formula; space group; case; method; result
Ti6InGaN2; Fm-3m; -; optB88-vdW; density of states within about 0.4 eV of the Fermi level 1.139 states/eV per atom
V3Cr4W5; Imm2; -; r2SCAN+rVV10; "density of states within about 0.4 eV of the Fermi level 0.540 states/eV per atom; energy of mixing from VW3 and VCr3 in the Fm-3m structure 46.90 meV/atom"
CrReFeAl; Pmmm, #47; -; mTASK; density of states within about 0.4 eV of the Fermi level 0.681 states/eV per atom
HfSc3Ga4Sb4; I4mm, #107; on the lattice of HfTi3Ga4Sb4; r2SCAN+rVV10; density of states within about 0.4 eV of the Fermi level 0.499 states/eV per atom